Calculated properties

A 2D sheet of WMo4Se10 (Cm) (number of layers: 1) was studied in HSE06+D3(BJ), where its conduction-band effective mass equals 0.42 m₀.